According to PBE0-D3(BJ)//ωB97X-D3(BJ), the unimolecular decomposition of YCl$_{3}$(CO)(g) to YCl$_{2}$(CO)(g) and Cl(g) (remark: not checked against measurements) has an energy required to break the bond at T = 0 K of 4.85 eV.
At the r²SCAN level, a Ga atom (neighbours O at 1.79, 1.85, 1.87 and 2.00 Å; nearest metal Ga at 2.91 Å; 3.93 Å from the defect) at an O vacancy (charge +1; the missing O was bonded to 3 Ga; nearest metals Ga at 1.7 Å, Ga at 1.9 Å, Ga at 2.6 Å, Zn at 3.4 Å and Ga at 3.4 Å) in In-Ga-Zn oxide (amorphous, 1:4:1 metal atomic ratio) (remark: not checked against measurements; a learned potential made the glass; this method's Ga and In couplings were 30 to 70% too small in two measured radicals; the isotropic part lacks core polarization; this form is never the stable one in HSE06) shows a Fermi contact term of the ⁶⁹Ga nucleus of -25.8 MHz, a smallest-magnitude principal component of the ⁶⁹Ga HFC tensor of -25.2 MHz, an intermediate-magnitude principal value of the ⁶⁹Ga hyperfine tensor of -25.5 MHz and a ⁶⁹Ga hyperfine principal value (largest in magnitude) of -26.8 MHz.
At the HISS level, oxygen vacancy near the a-Al$_{2}$O$_{3}$/a-InGaZn$_{4}$O$_{7}$ interface (at a depth of 5.0 Å in amorphous InGaZn$_{4}$O$_{7}$ from interface 2, with 1 Ga, 3 In and 1 Zn nearest neighbors) (remark: one site in one model; the glass itself may hold the carrier; not converged with the cell's size; a lower structure may be missing; the same calculation in HSE06 missed its lab check) shows a thermodynamic charge-state transition energy (+2/0) measured from the valence band top of amorphous InGaZn$_{4}$O$_{7}$ of 3.04 eV.
According to transition-state theory on CCSD(T)//PBE0-D3(BJ), the gas-phase reaction MoOCl4 + SiH4 → Mo(O)HCl3 + SiH3Cl (remark: not checked against measurements) has a lg(k′/s⁻¹) at 200 °C and 100 Pa coreactant partial pressure, pseudo-first-order of -5.3, a lg(k′/s⁻¹) at 300 °C and 100 Pa coreactant partial pressure, pseudo-first-order of -3.8 and a lg(k′/s⁻¹) at 400 °C and 100 Pa coreactant partial pressure, pseudo-first-order of -2.8.
According to harmonic transition-state theory on optB88-vdW//rev-vdW-DF2, the reaction SiH3CH3* → SiH2CH3* + H* on Si-terminated ZrSi2(021) (axes c < a < b) (remark: the same calculation in rev-vdW-DF2 missed its lab check on barriers; DFT didn't follow the whole path) has a log10 of the rate constant of the forward reaction in s⁻¹ at 200 °C of 9.6, a log10 of the rate constant of the forward reaction in s⁻¹ at 300 °C of 10.1, a log10 of the rate constant of the forward reaction in s⁻¹ at 400 °C of 10.4, a log10 of the reverse rate constant in s⁻¹ at 300 °C, per site at unit coverages of 0.0 and a log10 of the fraction of gas-phase collisions with the surface that lead to reaction at 300 °C of -1.4.
According to r2SCAN ΔSCF on r2SCAN+rVV10 geometries, a surface Ti atom (bonded to 5 N, and to Cl of the adsorbate; 0.1 Å below the adsorbate-free surface's top heavy atom) beside intact adsorbed AlMe2Cl on bare, unpassivated (100) TiN (θ = 0.86 nm⁻²) (remark: its lab check passed, but had no case like this; its calibration, in a metal, may not carry over) has a Ti 2p3/2 binding energy (referenced to the Fermi level, calibrated to one measured line) of 454.81 eV.
At the HISS level, a Si dangling bond (backed by two O and one Si) near the interface of SiO2 on Si0.75Ge0.25(110) strained to Si (1.4 Å into the amorphous SiO2 from interface 1, total charge 0, reaction: Si-H → H in one of that atom's back bonds) (remark: one path at one site in one model; the bonds that change differ from those named; the same calculation in HSE06 missed its lab check) shows a reaction energy ΔE$_{r}$ (E$_{FS}$ − E$_{IS}$) of 1.90 eV.
According to PBE0-D3(BJ)//ωB97X-D3(BJ), the product complex for Al(CH$_{3}$)$_{3}$ + SiH(NH$_{2}$)$_{3}$ → AlH(CH$_{3}$)$_{2}$ + Si(CH$_{3}$)(NH$_{2}$)$_{3}$ in the gas phase (singlet; second reactant: a molecular model of a hydride on nitride; surface modeled: silicon nitride) (remark: not checked against measurements) has an enthalpy at 298 K with respect to the infinitely separated reactants of -120.9 kJ/mol.
At the HSE06 level, a pair made of a substitutional Sn impurity at the Hf site and an O vacancy defect (SnHf–VO) in baddeleyite-type hafnium oxide (O site type: 3 × Hf at mean 2.08 Å, spin polarization 0 μB at q = 0 and 1 μB at q = -1) (remark: the host also self-traps holes; such energies were too low in their lab check) shows a vertical emission energy for radiative capture of a hole by the defect in charge state -1 of 3.74 eV and a vertical photoionization energy for hole emission from charge state 0 of 5.71 eV.
At the HSE06 on r2SCAN geometries level, an O atom (neighbours Ga at 1.87 Å (which has 3 O), Ga at 1.91 Å (4 O), In at 2.29 Å (6 O), In at 2.46 Å (6 O); 2.96 Å from the defect) at an O vacancy (charge +1; the missing O was bonded to 2 Ga and 2 Zn; nearest metals Zn at 1.8 Å, Ga at 2.1 Å, Ga at 2.4 Å, Zn at 2.6 Å and Ga at 3.1 Å) in low-density amorphous InGaZnO$_{4}$ (5.53 g/cm³) (remark: not checked against measurements; a learned potential made the glass; this form is never the stable one in HSE06) shows a Fermi contact coupling A$_{iso}$ of ¹⁷O of -26.8 MHz, a ¹⁷O HFC tensor principal value of least magnitude of -17.7 MHz, a ¹⁷O hyperfine coupling A$_{yy}$ (intermediate-magnitude principal value) of -18.0 MHz and a ¹⁷O hyperfine principal value (largest in magnitude) of -44.8 MHz.
According to rev-vdW-DF2//r2SCAN+rVV10, NO adsorbed on bare Si(100), with buckled dimers (p(2×2)) (coverage 0.85 per nm², intact) (remark: the same calculation in r2SCAN+rVV10 missed its lab check) has an adsorbate binding energy E$_{b}$ (more negative = stronger binding) of -2.11 eV.
At the harmonic transition-state theory on rev-vdW-DF2 level, CH$_{2}$CHCH$_{2}$O* → CH$_{2}$CHCHO* + H* on Rh(111) (remark: this method missed its lab check on barriers) shows a log10 of the rate constant of the forward reaction in s⁻¹ at 200 °C of 12.2, a log10 of the rate constant of the forward reaction in s⁻¹ at 300 °C of 12.3, a log10 of the rate constant of the forward reaction in s⁻¹ at 400 °C of 12.5 and a log10 of the reverse rate constant in s⁻¹ at 300 °C, per site at unit coverages of 5.4.